When the reaction Zn* + 2 F* + Hhfac(g) → Zn vacancy + ZnF(hfac)(g) + HF(g) at a top Zn atom (originally bonded to 5 F) on ZnF2(101) (1.32 nm² supercell) is calculated with ωB97M-V//r²SCAN+rVV10 (remark: r2SCAN+rVV10 missed its lab check on which materials etch), the overall reaction energy per atom removed is 3.07 eV.